First-principles data

the reaction CHC(C)O* → CC(C)O* + H* on Ru(10-15)
functional: harmonic transition-state theory on RPBE//rev-vdW-DF2
log10(k1/s⁻¹), forward step, T = 200 °C: 8.0
log10(k1/s⁻¹), forward step, T = 300 °C: 9.0
log10(k1/s⁻¹), forward step, T = 400 °C: 9.7
log10 of the reverse rate constant in s⁻¹ at 300 °C, per site at unit coverages: 8.1

O2(ads) → 2 O(ads) on Rh(111) with 6.0 preadsorbed Cl atoms per nm², in-plane cell area 1.01 nm²
functional: harmonic transition-state theory on optB88-vdW//rev-vdW-DF2
remark: the same calculation in rev-vdW-DF2 missed its lab check on clean surfaces' barriers
log10(k1/s⁻¹), forward step, T = 200 °C: 10.3
log10(k1/s⁻¹), forward step, T = 300 °C: 10.8
log10(k1/s⁻¹), forward step, T = 400 °C: 11.1
log10 of the reverse rate constant in s⁻¹ at 300 °C, per site at unit coverages: -6.7

scission of surface-bound CH2CNCH2 into surface-bound CH2CN and CH2 on Cu(111)
functional: harmonic transition-state theory on rev-vdW-DF2
remark: this method missed its lab check on barriers
log10(k1/s⁻¹), forward step, T = 200 °C: -0.1
log10(k1/s⁻¹), forward step, T = 300 °C: 2.4
log10(k1/s⁻¹), forward step, T = 400 °C: 4.2
log10 of the reverse rate constant in s⁻¹ at 300 °C, per site at unit coverages: 6.0

the reaction AlBr2Cl* → AlBrCl* + Br* on Al-terminated Al3Ta(110)
functional: harmonic transition-state theory on rev-vdW-DF2
remark: this method missed its lab check on barriers
log10(k1/s⁻¹), forward step, T = 200 °C: 8.0
log10(k1/s⁻¹), forward step, T = 300 °C: 8.9
log10(k1/s⁻¹), forward step, T = 400 °C: 9.5
log10 of the reverse rate constant in s⁻¹ at 300 °C, per site at unit coverages: 11.5
log10 of the reaction probability per incident gas molecule at 300 °C: 0.0

decomposition of chemisorbed or physisorbed CO2 to surface-bound CO and O on Al/Ni-terminated NiAl(110)
functional: harmonic transition-state theory on r2SCAN+rVV10//rev-vdW-DF2
remark: the same calculation in rev-vdW-DF2 missed its lab check on barriers
log10(k1/s⁻¹), forward step, T = 200 °C: 5.9
log10(k1/s⁻¹), forward step, T = 300 °C: 7.2
log10(k1/s⁻¹), forward step, T = 400 °C: 8.2
log10 of the reverse rate constant in s⁻¹ at 300 °C, per site at unit coverages: 0.4
log10 of the reaction probability per incident gas molecule at 300 °C: -1.5

reaction AlH(Cp)* → AlH* + (Cp)* on Al/Co-terminated CoAl(110)
functional: harmonic transition-state theory on RPBE//rev-vdW-DF2
log10(k1/s⁻¹), forward step, T = 200 °C: 6.6
log10(k1/s⁻¹), forward step, T = 300 °C: 7.8
log10(k1/s⁻¹), forward step, T = 400 °C: 8.6
log10 of the reverse rate constant in s⁻¹ at 300 °C, per site at unit coverages: 7.6

decomposition of chemisorbed or physisorbed SiF4 to surface-bound SiF3 and F on Ni/Si-terminated NiSi(111)
functional: harmonic transition-state theory on rev-vdW-DF2
remark: this method missed its lab check on barriers
log10(k1/s⁻¹), forward step, T = 200 °C: 4.3
log10(k1/s⁻¹), forward step, T = 300 °C: 5.6
log10(k1/s⁻¹), forward step, T = 400 °C: 6.5
log10 of the reverse rate constant in s⁻¹ at 300 °C, per site at unit coverages: -3.2
log10 of the reaction probability per incident gas molecule at 300 °C: -7.6

reaction cyclo[CH2CH2CH2CH2CH2]* → cyclo[CH2CH2CH2CH2CH]* + H* on Al-terminated γ-TiAl(110)
functional: harmonic transition-state theory on r2SCAN+rVV10//rev-vdW-DF2
remark: the same calculation in rev-vdW-DF2 missed its lab check on barriers; the slab's lower magnetic state isn't used
log10(k1/s⁻¹), forward step, T = 200 °C: -1.9
log10(k1/s⁻¹), forward step, T = 300 °C: 0.5
log10(k1/s⁻¹), forward step, T = 400 °C: 2.2
log10 of the reverse rate constant in s⁻¹ at 300 °C, per site at unit coverages: 2.4
log10 of the reaction probability per incident gas molecule at 300 °C: -12.3

scission of surface-bound Si(CH3)3 into surface-bound Si(CH3)2 and CH3 on W(110)
functional: harmonic transition-state theory on r2SCAN+rVV10//rev-vdW-DF2
remark: the same calculation in rev-vdW-DF2 missed its lab check on barriers
log10(k1/s⁻¹), forward step, T = 200 °C: 7.9
log10(k1/s⁻¹), forward step, T = 300 °C: 8.8
log10(k1/s⁻¹), forward step, T = 400 °C: 9.5
log10 of the reverse rate constant in s⁻¹ at 300 °C, per site at unit coverages: 2.6

surface step CH2C(O)O* + O* → CHC(O)O* + OH* on the (111) face of iridium
functional: harmonic transition-state theory on r2SCAN+rVV10//rev-vdW-DF2
remark: the same calculation in rev-vdW-DF2 missed its lab check on barriers
log10 of the forward reaction rate per site in s⁻¹ at unit coverages and 200 °C: -2.9
log10 of the forward reaction rate per site in s⁻¹ at unit coverages and 300 °C: -0.1
log10 of the forward reaction rate per site in s⁻¹ at unit coverages and 400 °C: 1.9
log10 of the reverse rate constant in s⁻¹ at 300 °C, per site at unit coverages: 3.6

reaction Al(CH3CH(CH2)CH3)* + H* → Al* + CH3CH(CH3)CH3* on Al-terminated RuAl(100)
functional: harmonic transition-state theory on r2SCAN+rVV10//rev-vdW-DF2
remark: the same calculation in rev-vdW-DF2 missed its lab check on barriers; a lower minimum lies just before the saddle
log10 of the forward reaction rate per site in s⁻¹ at unit coverages and 200 °C: -0.6
log10 of the forward reaction rate per site in s⁻¹ at unit coverages and 300 °C: 1.8
log10 of the forward reaction rate per site in s⁻¹ at unit coverages and 400 °C: 3.6

the reaction SiBrCl2* → SiBrCl* + Cl* on Si-terminated tetragonal WSi2(112)
functional: harmonic transition-state theory on rev-vdW-DF2
remark: this method missed its lab check on barriers
log10(k1/s⁻¹), forward step, T = 200 °C: 10.7
log10(k1/s⁻¹), forward step, T = 300 °C: 11.0
log10(k1/s⁻¹), forward step, T = 400 °C: 11.2
log10 of the reverse rate constant in s⁻¹ at 300 °C, per site at unit coverages: 7.1

the reaction CH3F* → CH3* + F* on N-terminated ε-TaN(10-11)
functional: harmonic transition-state theory on optB88-vdW//rev-vdW-DF2
remark: the same calculation in rev-vdW-DF2 missed its lab check on barriers; a structure isn't fully relaxed
log10(k1/s⁻¹), forward step, T = 200 °C: 10.9
log10(k1/s⁻¹), forward step, T = 300 °C: 11.3
log10(k1/s⁻¹), forward step, T = 400 °C: 11.6
log10 of the reverse rate constant in s⁻¹ at 300 °C, per site at unit coverages: -16.1
log10 of the reaction probability per incident gas molecule at 300 °C: 0.0

reaction Ti(CH3CH(CH3)O)(NH3)* → Ti(CH3CH(CH3)OH)(NH2)* on N/Ti-terminated TiN(100)
functional: harmonic transition-state theory on rev-vdW-DF2
remark: this method missed its lab check on barriers; a reactant or product has no intact minimum
log10(k1/s⁻¹), forward step, T = 200 °C: -0.4
log10(k1/s⁻¹), forward step, T = 300 °C: 1.7
log10(k1/s⁻¹), forward step, T = 400 °C: 3.3

conversion of Ni(CH3N(CH3)CH2CHN(CH3)CH3) to Ni plus CH3N(CH3)CH2CHN(CH3)CH3 (all adsorbed) on a NiSi2(111) slab terminated by Si atoms
functional: harmonic transition-state theory on RPBE//rev-vdW-DF2
remark: an earlier saddle may be higher
log10(k1/s⁻¹), forward step, T = 200 °C: 7.1
log10(k1/s⁻¹), forward step, T = 300 °C: 8.3
log10(k1/s⁻¹), forward step, T = 400 °C: 9.0
log10 of the reverse rate constant in s⁻¹ at 300 °C, per site at unit coverages: 7.4

the reaction MoF3* → MoF2* + F* on Mo(110)
functional: harmonic transition-state theory on rev-vdW-DF2
remark: this method missed its lab check on barriers
log10(k1/s⁻¹), forward step, T = 200 °C: 9.0
log10(k1/s⁻¹), forward step, T = 300 °C: 9.7
log10(k1/s⁻¹), forward step, T = 400 °C: 10.1
log10 of the reverse rate constant in s⁻¹ at 300 °C, per site at unit coverages: 5.8

surface decomposition of SiHI2* to SiI2* + H* on the Si termination of Mo3Si(110)
functional: harmonic transition-state theory on rev-vdW-DF2
remark: this method missed its lab check on barriers
log10(k1/s⁻¹), forward step, T = 200 °C: 6.8
log10(k1/s⁻¹), forward step, T = 300 °C: 7.9
log10(k1/s⁻¹), forward step, T = 400 °C: 8.7
log10 of the reverse rate constant in s⁻¹ at 300 °C, per site at unit coverages: 9.3

decomposition of chemisorbed or physisorbed AlH2Cl to surface-bound AlHCl and H on Al/Rh-terminated RhAl(110)
functional: harmonic transition-state theory on rev-vdW-DF2
remark: this method missed its lab check on barriers; an earlier saddle may be higher
log10(k1/s⁻¹), forward step, T = 200 °C: 13.0
log10(k1/s⁻¹), forward step, T = 300 °C: 13.0
log10(k1/s⁻¹), forward step, T = 400 °C: 13.0
log10 of the reaction probability per incident gas molecule at 300 °C: 0.0

the reaction SiCl3I* → SiCl2I* + Cl* on Si-terminated NbSi2(10-12)
functional: harmonic transition-state theory on r2SCAN+rVV10//rev-vdW-DF2
remark: the same calculation in rev-vdW-DF2 missed its lab check on barriers; further bonds break past the saddle
log10(k1/s⁻¹), forward step, T = 200 °C: 5.6
log10(k1/s⁻¹), forward step, T = 300 °C: 6.9
log10(k1/s⁻¹), forward step, T = 400 °C: 7.8
log10 of the reverse rate constant in s⁻¹ at 300 °C, per site at unit coverages: -4.9
log10 of the reaction probability per incident gas molecule at 300 °C: -5.2

reaction chain-C6* → CCCCC* + C* on Si-terminated tetragonal MoSi2(112), chain-C6: a chain of bare carbon atoms
functional: harmonic transition-state theory on optB88-vdW//rev-vdW-DF2
remark: the same calculation in rev-vdW-DF2 missed its lab check on barriers; the surface itself rearranges; only an estimate, as no saddle converged
log10(k1/s⁻¹), forward step, T = 200 °C: -5.2
log10(k1/s⁻¹), forward step, T = 300 °C: -1.9
log10(k1/s⁻¹), forward step, T = 400 °C: 0.4
log10 of the reverse rate constant in s⁻¹ at 300 °C, per site at unit coverages: 4.6

surface decomposition of SiH2N(CH3)2* to SiHN(CH3)2* + H* on the Si termination of TaSi2(10-12)
functional: harmonic transition-state theory on optB88-vdW//rev-vdW-DF2
remark: the same calculation in rev-vdW-DF2 missed its lab check on barriers
log10(k1/s⁻¹), forward step, T = 200 °C: 8.0
log10(k1/s⁻¹), forward step, T = 300 °C: 8.9
log10(k1/s⁻¹), forward step, T = 400 °C: 9.5
log10 of the reverse rate constant in s⁻¹ at 300 °C, per site at unit coverages: 9.5

SiFI2* → SiFI* + I* step on ruthenium/silicon-terminated CsCl-type RuSi(110)
functional: harmonic transition-state theory on RPBE//rev-vdW-DF2
log10(k1/s⁻¹), forward step, T = 200 °C: 9.1
log10(k1/s⁻¹), forward step, T = 300 °C: 9.7
log10(k1/s⁻¹), forward step, T = 400 °C: 10.2
log10 of the reverse rate constant in s⁻¹ at 300 °C, per site at unit coverages: 9.0

surface step CH3C(O)CHC(CH2)O* + O* → CH2C(O)CHC(CH2)O* + OH* on the (111) face of platinum
functional: harmonic transition-state theory on r2SCAN+rVV10//rev-vdW-DF2
remark: the same calculation in rev-vdW-DF2 missed its lab check on barriers; the barrier may be too low, as DFT didn't follow the whole path
log10 of the forward reaction rate per site in s⁻¹ at unit coverages and 200 °C: 2.4
log10 of the forward reaction rate per site in s⁻¹ at unit coverages and 300 °C: 4.0
log10 of the forward reaction rate per site in s⁻¹ at unit coverages and 400 °C: 5.2
log10 of the reverse rate constant in s⁻¹ at 300 °C, per site at unit coverages: 3.7

dissociation of surface-bound cyclo[CH2CH2CH2CH2CH2CH2] into cyclo[CH2CH2CH2CH2CH2CH]* and H* on Al3Ti(110) terminated by Al
functional: harmonic transition-state theory on r2SCAN+rVV10//rev-vdW-DF2
remark: the same calculation in rev-vdW-DF2 missed its lab check on barriers
log10(k1/s⁻¹), forward step, T = 200 °C: -3.9
log10(k1/s⁻¹), forward step, T = 300 °C: -1.1
log10(k1/s⁻¹), forward step, T = 400 °C: 1.0
log10 of the reverse rate constant in s⁻¹ at 300 °C, per site at unit coverages: 4.1
log10 of the reaction probability per incident gas molecule at 300 °C: -13.1